Computed values

Within r²SCAN, monoclinic Cs2U2O7 (C2/m) is found to have a calculated smallest same-k valence-to-conduction gap with SOC of 1.40 eV.